{"formula": "hydroxylated (101) face of α-cristobalite SiO2 with 4.9 OH nm⁻² present as single silanols", "case": "band of the Si-O stretch of OH bonded to Hf and Si (one mode per cell) at the reacting site before the step O-Hf(OMe)3* + H2O → O-Hf(OH)(OMe)2* + MeOH (earlier: Hf(OMe)4 monomer binds at O-H and loses OMe as MeOH), 1.6 nm² per periodic cell", "xc": "r2SCAN+rVV10", "remark": "not checked against measurements", "integrated IR absorption intensity per cell, polarised along the surface normal [km/mol]": 73}